[DD-PBE0 on HSE06 geometries] hexagonal La2O3 (P-3m1, #164), Zn-for-La substitution (Zn(La)), charge -2, spin 1/2, about Cs symmetry, nucleus: La with 7 O at 2.39 to 2.73 Å, 5.54 Å from the atom with the most spin (remark: this charge is never the stable one): Voronoi spin population of the atom = 0.003 electrons
[transition-state theory on PBEsol with r2SCAN+rVV10's prefactor] isolated Sb adatom on H-terminated Si(100)-(2×1) (one H per dimer atom) (remark: the same calculation in r2SCAN+rVV10 missed its lab check on barriers): adatom hop rate per path along the easy diffusion direction at 25 °C = 8.9e-14 s⁻¹, adatom hop rate per path along the easy diffusion direction at 100 °C = 1.4e-08 s⁻¹, adatom hop rate per path along the easy diffusion direction at 250 °C = 0.012 s⁻¹, adatom hop rate per path along the easy diffusion direction at 400 °C = 24 s⁻¹